Calculated properties

crystal  space group  method  electron effective mass [m₀]
orthorhombic LiRb2GeBr5  Cmc21  r2SCAN+rVV10  0.72
orthorhombic ScAuCaS3  Cmcm  r2SCAN meta-GGA  0.72
Ca2PtO4  Pbam  r2SCAN meta-GGA  1.20
parascandolaite (MgKF3)  -  r2SCAN meta-GGA  0.53
tetragonal Ce2SrSe2F4  I4/mmm  r2SCAN meta-GGA  5.60
Rb2(OH)Br  P21/m  r2SCAN+rVV10  0.41
rhombohedral RuNa2KCl6  R3  r2SCAN+rVV10  47.00
rhombohedral PaDy3Na3S8  R-3m  r2SCAN meta-GGA  0.95
trigonal ScGdRb2S4  P-3m1  r2SCAN+rVV10  0.87
triclinic AlHg2TlBr4  P1  r2SCAN+rVV10  0.72
triclinic WMg2CuO6  P1  r2SCAN meta-GGA  18.00
triclinic C30H28S2  P-1  r2SCAN+rVV10  8.60
tetragonal PaNa2Br6  P42/mnm  r2SCAN+rVV10  26.00
monoclinic TiLiNaS3  P21/m  r2SCAN meta-GGA  1.80
monoclinic NpMnCsS3  P21/m  r2SCAN+rVV10  1.80
K3MgCd2Cl9  P-3m1  r2SCAN+rVV10  0.33
orthorhombic Ta3LaSr2O11  Immm  r2SCAN meta-GGA  1.60
tetragonal CuAgF4  I4/mcm  r2SCAN meta-GGA  1.90
cubic Ga3In2Y3O12  Ia-3d  r2SCAN meta-GGA  0.35
NpH3CPO5  P-1  r2SCAN+rVV10  9.20
orthorhombic Ca3SrTe4  Cmmm  r2SCAN+rVV10  0.38
tetragonal Fe2Na2OSe2  I4/mmm  r2SCAN meta-GGA  4.60
orthorhombic MnGdRbSe3  Cmcm  r2SCAN+rVV10  3.70
Cs2Pt(CN)4  Imma  r2SCAN meta-GGA  0.88